compound  space group  case  functional  remark  result
orthorhombic YInS3  #62  -  r2SCAN+D3(BJ)-ATM  -  atomic volume 21.8 A^3/atom
tetragonal Mg2CdZnSe4  #115  -  DFT-HSE06  doubtful: it includes the strain energy of another functional's geometry  formation energy from the elements -1.11 eV/atom
orthorhombic Ta2HfAsP2  #38  lattice fixed to that of Ta2NbAsP2  DFT-HSE06  -  computed band-gap energy 0.00 eV
hexagonal SrPdAs  #194  -  DFT-HSE06  -  atomic volume 23.7 A^3/atom